Calculated properties

- amorphous Ti38B25N37, without spin: r²SCAN (remark: not checked against measurements; a learned potential made the glass; rough, from one cell) bulk modulus 180 GPa
- hexagonal hafnium (Hf) [No. 194]: r²SCAN clamped-ion B under isotropic strain 114 GPa
- trigonal diniobium nitride (Nb₂N) [No. 162]: r²SCAN clamped-ion B under isotropic strain 272 GPa